{"compound": "hexagonal LiTaO₂", "space_group": "P6₃/mmc", "method": "r2SCAN", "elongation of the equilibrium shape": 1, "flatness of the equilibrium shape": 1.53, "share of the equilibrium shape on its main form of face [%]": 41, "mean surface energy of the equilibrium shape [J/m²]": 1.62, "formation energy of a 5 nm particle [eV per atom]": -2.453, "sphericity of the equilibrium shape": 0.86}
{"compound": "cubic Pr₃Ni₆Si₂", "space_group": "Im-3m", "method": "r2SCAN", "elongation of the equilibrium shape": 1, "flatness of the equilibrium shape": 1, "mean surface energy of the equilibrium shape [J/m²]": 1.32, "formation energy of a 5 nm particle [eV per atom]": -0.309, "sphericity of the equilibrium shape": 0.96}